We ran r²SCAN on tetragonal HfZrSi2 [P4/mmm] (+2% [100] uniaxial strain) and found that its density of states within about 0.2 eV of the Fermi level is 0.206 states/eV per atom, its mean Fermi velocity is 4.182 10⁵ m/s, its energy relative to the unstrained cell is 2.073 meV/atom and its uniaxial stress, positive in tension is 1.766 GPa.
When orthorhombic MoRh2Pt [Pmm2] is calculated with LDA, the calculated band gap is 0.00 eV.
We ran MACE-MPA-0 (machine-learned potential) on tetragonal CaB2O4 [I4/m] and found that its energy of formation is -2.73 eV per atom. Experimentally, CaB2O4 (Pbcn) has a formation enthalpy of -2077 kJ/mol, or -3.075 eV/atom (298 K).
When monoclinic HfPd2Se6 [C2/m] (under biaxial strain of +1% in the (010) plane) is calculated with rev-vdW-DF2 (remark: doubtful: the gap is so narrow that the bands may be crossed or inverted), the calculated smallest direct gap is 0.540 eV.
We ran HSE06 on cubic Ti3NbAl12 [Im-3m] and found that its density of states within about 0.4 eV of the Fermi level is 0.448 states/eV per atom.
When orthorhombic YLuO3 [Pnma] (under biaxial strain of -1.5% in the (100) plane) is calculated with MACE-MPA-0 (machine-learned potential), the volume is 13.3 Å³ per atom.
We ran GGA-PBEsol on monoclinic Si4AsN3O2 [Cc] (P1 site ordering, fraction of unlike pairs = 31%) and found that its mean electronic relative permittivity is 4.670 and its long-wavelength refractive index (mean over directions) is 2.161.
We ran LDA on trigonal YGeTaO6 [P312] (under biaxial strain of -3% in the (0001) plane) (remark: doubtful) and found that its mean electron mass is 0.71 electron masses.
When AuInGeSe2S2 [C2] (-1.6% uniaxial strain along [100]) is calculated with PET-OMat-S (machine-learned potential), the volume is 25.4 Å³ per atom.
When hexagonal HgO is calculated with r2SCAN+D4, the mean electron mass is 1.71 electron masses.
When Ni5PdSi3 [Amm2] is calculated with MACE-MPA-0 (machine-learned potential), the energy of formation is -0.53 eV per atom.
When tetragonal Rb2Sc2Bi2S [I4/mmm] is calculated with r²SCAN, the density of states within about 0.2 eV of the Fermi level is 0.200 states/eV per atom.